DFT results

- GaO6PSi in P1, triclinic: r²SCAN formation energy from the elements -2.5 eV/atom